Compound, Space group, Case, Functional, Remark, Result
Ti₂ZrC₃, "I4/mmm, #139", -, r2SCAN, doubtful, in-plane Drude plasma frequency 2.808 eV
Zr₂HfC₃, "P-3m1, #164", -, PBEsol, doubtful, in-plane Drude plasma frequency 3.249 eV
3R-CaSi₂, "R-3m, #166", at a pressure of 2 GPa, PBEsol, doubtful, in-plane Drude plasma frequency 2.188 eV
MoTi₂N₃, "I4/mmm, #139", lattice fixed to that of ZrTi₂N₃, r2SCAN, doubtful, in-plane Drude plasma frequency 7.093 eV
SrAl₂Ge₂, "P-3m1, #164", lattice fixed to that of SrAl₂Si₂, PBEsol, doubtful, in-plane Drude plasma frequency 1.995 eV
CaAl₂Si₂, "P-3m1, #164", -, PBEsol, doubtful, in-plane Drude plasma frequency 2.622 eV
CoTe, "P6₃/mmc, #194", -, r2SCAN, -, in-plane Drude plasma frequency 4.296 eV; direction-averaged ρλ 11.44 10⁻¹⁶ Ω m²; basal-plane resistivity scaling figure of merit (ρ0λ) 12.60 10⁻¹⁶ Ω m²; c-axis resistivity–mean free path product 9.660 10⁻¹⁶ Ω m²